DFT results

* the reaction AlI3* → AlI2* + I* on Al/Rh-terminated RhAl(110) precovered with 4.9 I per nm², 1.01 nm² cell: optB88-vdW//rev-vdW-DF2 (remark: the same calculation in rev-vdW-DF2 missed its lab check on clean surfaces' barriers; the barrier may be too high, as the path starts above the reactants' lowest state; any barrier to entering the layer is left out; no saddle, and the path may rise further) energy of the highest point on the proposed path relative to the gas-phase reactant -0.22 eV